Calculated properties

crystal & symmetry & theory & mass per unit volume [g cm⁻³] & formation energy with respect to competing phases [meV per atom] & cohesion energy [eV per atom] & electronic density of states at the Fermi level N(EF) [per eV per atom] \\
\hline
LiNiSn & P6_3/mmc, hexagonal & r²SCAN+rVV10 & 6.82 & 32 & 3.63 & 0.35 \\